HSE06-D3(BJ)//r2SCAN+rVV10 predicts that the etch step (*N)2SiF2 + HCl(g) + H2O(g) → (*N)SiClF2 + *NH + H2O(g) (HCl breaking the Si-N back bond, with H2O as the proton's relay; once the site has reacted with 1 HF; the site also has a dative bond to *NH2) on β-Si3N4(0001) surface with 6.0 NH2 groups and 6.0 NH groups per nm² (lateral cell size: 1.50 nm²) (remark: not checked against measurements; other bonds change too) has an E(separated products) − E(separated reactants) at the best site found of -0.95 eV.

rev-vdW-DF2 gives the band of the symmetric C-H stretch of CH3 bonded to N (one mode per cell) at the reacting site after the step O-H* + Hf(NMe2)4 → O-Hf(NMe2)3* + HNMe2 on MgO(111) hydroxylated to 13.1 bridging OH per nm² (slab model with a cell area of 0.9 nm²) (remark: not checked against measurements; the product may have lower forms) an infrared intensity per cell for polarization perpendicular to the surface of 34 km/mol.

RPBE gives the (33-65) twin boundary of TaN in its WC-type structure (remark: not checked against measurements; a lower structure may exist) a GB energy of 2.813 J m-2.

HSE predicts that the hydrogen interstitial (H_i) in the vicinity of the Al2O3–4H-SiC(0001) interface (0.4 Å into the amorphous Al2O3 from interface 2, the C face, (000-1), of 4H-SiC against Al2O3, bonded to 1 C at charge +1, bonded to 1 C at charge -1) (remark: one site in one model; includes a wider rearrangement of the stack; this method missed its lab check) has a Fermi level above the 4H-SiC VBM at which charge states +1 and -1 have equal formation energy of 0.50 eV, an energy of the 4H-SiC CBM above the +1/-1 transition level of 2.64 eV, a thermodynamic charge-state transition energy (+1/-1) measured from the valence band top of amorphous Al2O3 of 2.91 eV and a thermodynamic transition level (+1/-1), energy below the conduction band minimum of amorphous Al2O3 of 2.53 eV.

ωB97M-V/SMD//B3LYP-D4 predicts that the Si-N bond-breaking step in wet etching of SiBN (modeled by the SiF3-NHBH2 cluster) by liquid water (microsolvated by 3 additional waters, in pure water, associative channel) (remark: this method missed its lab check; in ωB97M-V/SMD it lies below a neighboring minimum, so is no barrier from that side) has a free energy of the third transition state (Si-N bond breaking) with respect to the isolated reactants at 25 °C of 12.7 kJ/mol.

PBEsol ΔSCF on r2SCAN+rVV10 geometries gives an F atom (in F4W; bonded to W, and to Zr of the surface; F-W 2.18 Å, F-surface Zr 2.10 Å) of the adsorbed product of the step WF5* → WF4* + F* (earlier: WF6 dissociates at its bond to F) on bare monoclinic ZrO2(-111) (coverage 0.75 per nm²) (remark: its lab check passed, but had no case like this; the product may have lower forms) a F 1s core-level binding energy (CLBE, from the surface's pre-adsorption vacuum level, aligned to one measured peak) of 689.77 eV.

RPBE on r2SCAN geometries gives dissolved Co in RhAl (space group Pm-3m) (rich limits set by the pure elements or spontaneous vacancies, ignoring other compounds) (remark: the same calculation in r2SCAN missed its lab check; this route is in doubt) an equilibrium activation energy Q for diffusion via Rh vacancies in the Rh-rich limit, measured from its lowest-energy site of 5.47 eV and an equilibrium E_a for Rh-vacancy-assisted diffusion from the ground-state site, Al-rich of 3.15 eV.

CCSD(T)//ωB97X-D3(BJ) gives the gas-phase ion-pair formation e⁻ + LaCl3(OMe2) → LaCl3⁻ + Me2O⁺ + e⁻ (remark: not checked against measurements) a thermodynamic threshold (T = 0 K) of 9.67 eV.

HSE gives As_{Ga} in monoclinic Ga2O3 (charge +1, spin 1/2, on the Ga site with 4 O at a mean 1.84 Å, about Cs symmetry, nucleus: Ga with 6 O at 1.92 to 2.11 Å, 3.54 Å from the atom with the most spin, mean of 2 alike) (remark: this charge is never the stable one; the isotropic part lacks core polarization) a principal value of A(⁶⁹Ga) closest to zero of 49.8 MHz, an intermediate-magnitude principal value of the ⁶⁹Ga hyperfine tensor of 50.2 MHz and a gallium-69 hyperfine parameter along the principal axis of strongest coupling of 56.5 MHz.

r2SCAN on HSE06 geometries predicts that Sr on Hf's site next to interstitial Li in monoclinic HfO2 (space group P21/c) (charge 0, spin 1/2, about C1 symmetry, nucleus: Hf with 7 O at 2.02 to 2.70 Å and 1 Li at 2.57 Å, 2.7 Å from the atom with the most spin) (remark: this charge is never the stable one) has a local spin population from Voronoi analysis of -0.012 electrons.

ωB97M-V/C-PCM//B3LYP-D4 gives NH3-assisted hydrolysis of the Ge–Ge bond in the germanium cluster model GeH(GeH3)(OH)-GeH3 in aqueous solution (associative pathway, 3 additional explicit waters, etchant concentration 1 mol/L) (remark: this method missed its lab check) a Gibbs free energy of association of the separated reactants into the reactant complex at 25 °C of 25.3 kJ/mol, a ΔG of the first intermediate (adduct) vs. separated reactants at 25 °C of 59.0 kJ/mol, a ΔG‡ of TS2 (Ge–Ge scission, 25 °C) measured from the separated reactants of 101.2 kJ/mol, a relative Gibbs energy ΔG of INT2 (bond cleaved, incoming group bound to the central atom, 25 °C, separated reactants as zero) of 86.9 kJ/mol, a free energy of the third activated complex (H transfer) relative to the sum of the individual reactant free energies at 25 °C of 115.7 kJ/mol and a ΔG of the product complex vs. separated reactants (25 °C) of 20.0 kJ/mol.

optB86b-vdW predicts that a ZrSSe/SnS2 van der Waals bilayer sliding from AbC AcB to AbC BaC stacking, upper ZrSSe layer with S facing SnS2, Se facing vacuum and Zr in between (stacking sequence read from the bottom up, capital letters denote anions, lattice-matched by strain) (remark: not checked against measurements; sensitive to the choice of valence shells) has a binding energy between the layers in the AbC BaC stacking of 20.96 meV/Å^2, an interlayer sliding energy barrier E_b from AbC BaC stacking order of 23.01 meV per unit cell, a sliding barrier per area out of AbC BaC stacking of 1.953 meV/Å^2, an interlayer sliding energy barrier E_b from AbC AcB stacking order of 7.83 meV per unit cell and a peak shear stress τ_max, sliding from the AbC BaC stacking of 406 MPa.

harmonic transition-state theory on rev-vdW-DF2 gives the reaction Si2H6* → SiH3SiH2* + H* on Si-terminated IrSi(011) (axes b < a < c) precovered with 8.9 Cl per nm² (periodic surface cell of 1.57 square nanometres) (remark: this method missed its lab check on clean surfaces' barriers) a lg(k_fwd/s⁻¹) at 200 °C of 3.2, a lg(k_fwd/s⁻¹) at 300 °C of 4.3, a lg(k_fwd/s⁻¹) at 400 °C of 5.1, a base-10 logarithm of the per-site reverse rate constant in s⁻¹ at 300 °C and unit coverages of -6.8 and a decadic logarithm of the reactive sticking coefficient at 300 °C in the absence of blocking by the layer of -8.1.

PBEsol ΔSCF on r2SCAN+rVV10 geometries gives an O atom (in ClMoO2; bonded to Mo, and to Ti of the surface) of the adsorbed product of the step O-H* + MoO2Cl2 → O-MoO2Cl* + HCl on TiO2(001) (anatase, hydroxylated, terminal OH at 4.7 nm⁻²) (θ = 0.78 nm⁻²) (remark: not checked against measurements; the real surface's full reconstruction is left out; the product may have lower forms) an O 1s XPS chemical shift referenced to the O atom bonded to Mo in the free MoO2Cl2 molecule of -2.01 eV.

r²SCAN predicts that In interstitial near the amorphous HfO2/amorphous InGaZn4O7 interface (site in a-HfO2 at 0.4 Å from interface no. 1, coordinated by 4 O in the +3 state and by 3 O in the +1 state) (remark: one site in one model; includes a wider rearrangement of the stack; the defect moves or rebonds away from this site; not converged with the cell's size; its depth differs with its charge; the same calculation in HSE06 missed its lab check) has an effective electron correlation energy, U_eff, of the defect in charge state +2 of -1.25 eV.

RPBE//rev-vdW-DF2 gives adsorbed OH on Al/Cu-terminated η2-CuAl(001), axes b < c < a (periodic surface cell of 1.23 square nanometres) (remark: not checked against measurements; the surface itself rearranges) a mean formation energy per adsorbate at 4.1 per nm², against H2O(g) and H2(g) of -1.17 eV and a mean formation energy per adsorbate at 6.5 per nm², against H2O(g) and H2(g) of -1.14 eV.

r2SCAN+rVV10 gives the reaction Al(CH3)3* → Al vacancy + Al(CH3)3(g) at a top Al atom (originally bonded to 6 F) on α-AlF3(01-12) at the hexacoordinated surface site (in-plane supercell area: 1.92 nm2) (remark: not checked against measurements) a desorption energy (E_des) of the etch product of 3.58 eV.

HSE gives (Al, P)-codoped t-Hf0.5Zr0.5O2 (P42/nmc) with dopants on 6.25% and 6.25% of cation sites, respectively (unstressed, disorder represented by a single Hf14Zr14Al2P2O64 quasirandom cell) (remark: not checked against measurements; the tetragonal cell is distorted, and is tetragonal only on average) a short lattice constant of the pseudocubic cell of 5.037 Å, an intermediate axis length of the pseudocubic unit cell of 5.066 Å and a pseudocubic long-axis length of 5.205 Å.

LAK on r2SCAN geometries predicts that an O atom (bonded to 1 In and 3 Zn at 1.91 to 2.19 Å) in In-Zn-O in the amorphous phase (In:Zn at. ratio 1:1) (quenched structure 7, no defects) (remark: such values missed their lab check; a learned potential made the glass) has a ¹⁷O C_Q of -2.59 MHz.

ωB97M-V//ωB97X-D3(BJ) predicts that the exchange reaction Zr(CH3)2Cl2(g) + Al(CH3)3(g) → Zr(CH3)3Cl(g) + Al(CH3)2Cl(g) (remark: not checked against measurements) has a 298 K reaction enthalpy of 35.3 kJ/mol, a free enthalpy of reaction Δ_rG at 100 °C and 1 bar of 30.7 kJ/mol, a free enthalpy of reaction Δ_rG at 200 °C and 1 bar of 29.3 kJ/mol, a free enthalpy of reaction Δ_rG at 300 °C and 1 bar of 27.8 kJ/mol and a free enthalpy of reaction Δ_rG at 400 °C and 1 bar of 26.3 kJ/mol.

r2SCAN+rVV10 gives initially bare ZrN(100), after adsorbing 2.4 Cl per nm² (0.84 nm² cell) a broken back-bond count per simulation cell of 0.

binary-encounter-Bethe (BEB) theory on G0W0 levels//ωB97X-D3(BJ) predicts that gaseous Y(tBu)Cl2 (name: (tert-butyl)dichloroyttrium) (remark: not checked against measurements) has a k_iz (Maxwellian, T_e = 2 eV) of 7.6e-16 m³/s, a k_iz (Maxwellian, T_e = 3 eV) of 5.7e-15 m³/s, a k_iz (Maxwellian, T_e = 5 eV) of 3.5e-14 m³/s and a k_iz (Maxwellian, T_e = 10 eV) of 1.7e-13 m³/s.

r²SCAN gives the P_{Ge}–Si_{Ge} center in Ge (at the measured lattice, charge +1, C3v symmetry, atom: the defect's Si, with 1 P and 3 Ge as neighbours) an Einstein wavenumber ν̃_E in the stiffest direction with the remaining atoms held fixed of 347 1/cm, a middle principal Einstein frequency of the atom with the rest of the lattice held fixed of 347 1/cm and an Einstein-oscillator wavenumber ν̃_E for one atom vibrating along its axis of smallest force constant in an otherwise rigid lattice of 320 1/cm.

ωB97M-V//ωB97X-D3(BJ) predicts that the gas-phase dissociation NbF5(PMe3)⁻ → NbF4(PMe3) + F⁻ (remark: not checked against measurements) has a ΔE of dissociation at 0 K of 3.46 eV.

r²SCAN predicts that an O atom (bonded to 3 Ga; to 2 Ga and 1 Zn without the defect; 3.90 Å from the defect) at an O vacancy (charge +2; the missing O was bonded to 2 Ga and 1 Zn; nearest metals Ga at 1.6 Å, Ga at 2.4 Å, Zn at 2.7 Å, Ga at 3.0 Å and Ga at 3.5 Å) in amorphous In-Ga-Zn oxide (In:Ga:Zn = 1:4:1) (remark: such values missed their lab check; a learned potential made the glass; includes a lasting rearrangement of the glass) has a ¹⁷O C_Q of 5.87 MHz and a quadrupole asymmetry parameter η of 0.41.

PBE0-D3(BJ)/SMD//B3LYP-D4 with 12 explicit outer waters gives the reaction [TaOF2(OH)2(H2O)]⁻ + HF ⇌ [TaOF3(OH)(H2O)]⁻ + H2O in aqueous solution (remark: not checked against measurements, and ωB97M-V/SMD's mean absolute error on binding constants is 2.5 log units) a log10 equilibrium constant (25 °C) of 4.8.

HSE06-D3(BJ)//r2SCAN+rVV10 gives the etch step (*O)SiCl3 + Cl2(g) → *OCl + SiCl4(g) (Cl2 breaking the last Si-O back bond; once the site has reacted with 2 HCl) on (101) surface of α-cristobalite SiO2 with a single-silanol density of 4.9 nm⁻² (lateral cell size: 1.63 nm²) (remark: r2SCAN+rVV10 missed its lab check on barriers; a lower path may exist) an activation barrier relative to the adsorbed reactants of 3.03 eV, a barrier height relative to the separated reactants of 2.74 eV, a reverse barrier height measured from the adsorbed product state of 1.57 eV and an effective barrier (largest energy rise from an earlier to a later state along the pathway, including desorption) of 3.03 eV.

HSE predicts that the Ca_{Al}–Hf_{Al} center in AlN (most stable geometry for each charge state) (remark: not checked against measurements) has a relaxation volume ΔV_rel of the -1 charge state, Fermi energy at the valence band edge of 22.0 Å3, a trace of the relaxation volume tensor for q = -1, E_F at the CBM of 15.0 Å3, a biaxial strain coefficient of the formation energy ((001) plane, tensile strain positive) in charge state -1, Fermi energy at the valence-band maximum of -629 meV/%, a lowest slope of formation energy vs. tensile strain among defect orientations, uniaxial stress along [100], charge -1, Fermi level at the valence band maximum of -227 meV/% and a maximum strain derivative of the defect formation energy over orientations, uniaxial tension along [100], charge state -1, Fermi level at the VBM of -215 meV/%.

r2SCAN with a full core hole gives an O atom (neighbours Ga at 1.84 Å (which has 5 O), In at 2.16 Å (6 O), In at 2.30 Å (6 O)) in In-Ga-O in the amorphous phase (In:Ga at. ratio 1:2) (undefected host, quenched structure no. 4, broadening width 1 eV, energies corrected to reproduce the experimental peak in ZnO) (remark: not checked against measurements; a learned potential made the glass) a σ_peak (O K-edge absorption, 1st of 2 peaks) of 1.03 Mb and an O K-edge absorption cross section at the 2nd of 2 peaks of 0.92 Mb.

PBEsol on r2SCAN geometries gives Sc on Zr's site in ZrB2 (space group P6/mmm) (remark: not checked against measurements; may not be converged with the cell's size) a defect formation energy of dissolved Sc, chemical potentials fixed by bulk Sc and bulk Zr of 0.14 eV.

G0W0@ωB97X-D3(BJ)//ωB97X-D3(BJ) gives gaseous Mn(allyl) (name: (allyl)manganese) (remark: not checked against measurements) a vertical ionization energy from occupied level 1 (counted from the HOMO, degenerate levels as one) of 7.0 eV, a vertical ionization energy from occupied level 2 (counted from the HOMO, degenerate levels as one) of 7.5 eV, a vertical ionization energy from occupied level 3 (counted from the HOMO, degenerate levels as one) of 8.0 eV, a vertical ionization energy from occupied level 4 (counted from the HOMO, degenerate levels as one) of 11.7 eV, a vertical ionization energy from occupied level 5 (counted from the HOMO, degenerate levels as one) of 11.7 eV and a vertical ionization energy from occupied level 6 (counted from the HOMO, degenerate levels as one) of 12.2 eV.

r2SCAN+rVV10 predicts that rutile TiO2 with 1 Zn for Ti and 2 Sb for Ti in 16 formula units (lowest arrangement found, stress-free, space group P1) (remark: not checked against measurements; the rutile cell can't hold a distortion that may lower it; its symmetry isn't settled) has a mean distance between titanium and its coordinating neighbours of 1.954 Å, a shortest bond distance involving titanium of 1.850 Å, a Ti effective coordination number of 5.9, a maximum atomic displacement of Ti relative to its ideal position of 0.11 Å, a mean distance between antimony and its coordinating neighbours of 1.972 Å and a shortest bond distance involving antimony of 1.939 Å.